Computed values

Within r2SCAN meta-GGA, tetragonal Zr2Pd2AgAuIn2 (#115) is found to have a mean Bader basin volume V_Bader of Zr of 14.2 Å³, a mean Bader basin volume V_Bader of Pd of 20.7 Å³, a mean Bader basin volume V_Bader of Ag of 19.7 Å³, a mean Bader basin volume V_Bader of Au of 22.6 Å³ and a mean Bader basin volume V_Bader of In of 18.1 Å³.
tetragonal In4Sb3Se (#121) was studied in r²SCAN+rVV10, where its mean Bader basin volume V_Bader of In equals 28.0 Å³, its mean Bader basin volume V_Bader of Sb equals 42.4 Å³ and its mean Bader basin volume V_Bader of Se equals 36.5 Å³.
monoclinic Na2SmBiSe4 (#10) was studied in r²SCAN+rVV10, where its mean Bader basin volume V_Bader of Na equals 9.6 Å³, its mean Bader basin volume V_Bader of Sm equals 18.6 Å³, its mean Bader basin volume V_Bader of Bi equals 23.2 Å³ and its mean Bader basin volume V_Bader of Se equals 37.3 Å³.
cubic MgIr (#221) was studied in r2SCAN meta-GGA, where its mean Bader basin volume V_Bader of Mg equals 4.8 Å³ and its mean Bader basin volume V_Bader of Ir equals 24.7 Å³.
orthorhombic Ni2Cu3Al (#65) was studied in r2SCAN meta-GGA, where its mean Bader basin volume V_Bader of Ni equals 12.8 Å³, its mean Bader basin volume V_Bader of Cu equals 12.2 Å³ and its mean Bader basin volume V_Bader of Al equals 5.8 Å³.
Within r2SCAN meta-GGA, NaNbB4 (P6/mmm) is found to have a mean Bader basin volume V_Bader of Na of 8.4 Å³, a mean Bader basin volume V_Bader of Nb of 11.1 Å³ and a mean Bader basin volume V_Bader of B of 10.6 Å³.
Within r²SCAN+U, Y2BiFeO7 (Imma) is found to have a mean Bader basin volume V_Bader of Y of 12.5 Å³, a mean Bader basin volume V_Bader of Bi of 12.6 Å³, a mean Bader basin volume V_Bader of Fe of 7.9 Å³ and a mean Bader basin volume V_Bader of O of 13.6 Å³.
hexagonal Zr5Sn3Se (#193) was studied in r2SCAN meta-GGA, where its mean Bader basin volume V_Bader of Zr equals 16.8 Å³, its mean Bader basin volume V_Bader of Sn equals 29.7 Å³ and its mean Bader basin volume V_Bader of Se equals 22.0 Å³.
Within r²SCAN+rVV10, Cs2PoCl6 (Fm-3m) is found to have a mean Bader basin volume V_Bader of Cs of 37.0 Å³, a mean Bader basin volume V_Bader of Po of 18.1 Å³ and a mean Bader basin volume V_Bader of Cl of 32.2 Å³.
Within r²SCAN+rVV10, trigonal NaMgInBr6 (#163) is found to have a mean Bader basin volume V_Bader of Na of 9.8 Å³, a mean Bader basin volume V_Bader of Mg of 5.9 Å³, a mean Bader basin volume V_Bader of In of 15.0 Å³ and a mean Bader basin volume V_Bader of Br of 37.7 Å³.
orthorhombic ordered Cs0.6Li0.4I (#44) was studied in r²SCAN+rVV10, where its mean Bader basin volume V_Bader of Cs equals 40.1 Å³, its mean Bader basin volume V_Bader of Li equals 4.2 Å³ and its mean Bader basin volume V_Bader of I equals 55.9 Å³.
Within r²SCAN+rVV10, monoclinic C18H10Br2Cl4N2 (#14) is found to have a mean Bader basin volume V_Bader of C of 9.8 Å³, a mean Bader basin volume V_Bader of H of 5.6 Å³, a mean Bader basin volume V_Bader of N of 13.4 Å³, a mean Bader basin volume V_Bader of Br of 37.3 Å³ and a mean Bader basin volume V_Bader of Cl of 29.1 Å³.
Within r2SCAN meta-GGA, Sc3Ti2Zn3 (Immm) is found to have a mean Bader basin volume V_Bader of Sc of 12.4 Å³, a mean Bader basin volume V_Bader of Ti of 18.5 Å³ and a mean Bader basin volume V_Bader of Zn of 24.0 Å³.
tetragonal Cs4(SH)2Se (#139) was studied in r²SCAN+rVV10, where its mean Bader basin volume V_Bader of Cs equals 38.2 Å³, its mean Bader basin volume V_Bader of H equals 5.8 Å³, its mean Bader basin volume V_Bader of Se equals 49.0 Å³ and its mean Bader basin volume V_Bader of S equals 34.5 Å³.
orthorhombic SnTe2 (#61) was studied in r²SCAN+rVV10, where its mean Bader basin volume V_Bader of Sn equals 26.8 Å³ and its mean Bader basin volume V_Bader of Te equals 40.3 Å³.
tetragonal CaNiCuAs2 (#119) was studied in r2SCAN meta-GGA, where its mean Bader basin volume V_Bader of Ca equals 13.4 Å³, its mean Bader basin volume V_Bader of Ni equals 14.0 Å³, its mean Bader basin volume V_Bader of Cu equals 13.3 Å³ and its mean Bader basin volume V_Bader of As equals 21.8 Å³.
Within r2SCAN meta-GGA, hexagonal BaAgSn (#194) is found to have a mean Bader basin volume V_Bader of Ba of 30.2 Å³, a mean Bader basin volume V_Bader of Ag of 29.8 Å³ and a mean Bader basin volume V_Bader of Sn of 38.6 Å³.
Within r2SCAN meta-GGA, Co4NiPt3 (Immm) is found to have a mean Bader basin volume V_Bader of Co of 10.2 Å³, a mean Bader basin volume V_Bader of Ni of 10.2 Å³ and a mean Bader basin volume V_Bader of Pt of 16.8 Å³.
tetragonal TiNi15Sn4 (#123) was studied in r2SCAN meta-GGA, where its mean Bader basin volume V_Bader of Ti equals 8.9 Å³, its mean Bader basin volume V_Bader of Ni equals 11.9 Å³ and its mean Bader basin volume V_Bader of Sn equals 14.7 Å³.
rhombohedral Rb4Np3PuSe8 (#166) was studied in r²SCAN+rVV10, where its mean Bader basin volume V_Bader of Rb equals 28.6 Å³, its mean Bader basin volume V_Bader of Np equals 22.5 Å³, its mean Bader basin volume V_Bader of Pu equals 22.2 Å³ and its mean Bader basin volume V_Bader of Se equals 38.4 Å³.
Within r²SCAN+rVV10, monoclinic C10H10Br4MnN2 (#15) is found to have a mean Bader basin volume V_Bader of N of 12.6 Å³, a mean Bader basin volume V_Bader of H of 4.7 Å³, a mean Bader basin volume V_Bader of Mn of 12.3 Å³, a mean Bader basin volume V_Bader of C of 10.1 Å³ and a mean Bader basin volume V_Bader of Br of 36.4 Å³.
Within r²SCAN+rVV10, monoclinic RbNbOBr4 (#5) is found to have a mean Bader basin volume V_Bader of Rb of 26.6 Å³, a mean Bader basin volume V_Bader of Nb of 11.3 Å³, a mean Bader basin volume V_Bader of O of 15.2 Å³ and a mean Bader basin volume V_Bader of Br of 35.8 Å³.
Within r2SCAN meta-GGA, tetragonal RuSn2 (#140) is found to have a mean Bader basin volume V_Bader of Ru of 18.4 Å³ and a mean Bader basin volume V_Bader of Sn of 20.1 Å³.
ZnNpO4 (Cmmm) was studied in r²SCAN+U, where its mean Bader basin volume V_Bader of Zn equals 9.1 Å³, its mean Bader basin volume V_Bader of Np equals 14.2 Å³ and its mean Bader basin volume V_Bader of O equals 12.7 Å³.